Simulation summary

At the r²SCAN level, LaNb2N3 (space group Immm, orthorhombic) shows a mean atomic volume of 13 Å^3/atom.